First-principles data

When Mg2Ga2S5 (P-3m1) is calculated with HSE06+D3, the formation energy per atom is -1.2 eV atom⁻¹.